Simulation summary

When Tl₃BSe₃ [P2₁/m] is calculated with r²SCAN+rVV10, the Tl s character of the valence band edge is 22 %.